cubic indium phosphide (space group F-43m), Si-P pair (Si<sub>In</sub>–P<sub>In</sub>), charge state +1, Cs symmetry
functional: RPBE at r²SCAN's lattice
remark: the defect has a further local mode, which wasn't calculated; further local modes may be missing
⟨d(Si–P)⟩ (defect Si, 2 neighbors, 64-site cell, 1 k-point): 2.259 Å
average P–P bond length over 3 bonds to the defect P in a 64-site supercell with one k-point: 2.297 Å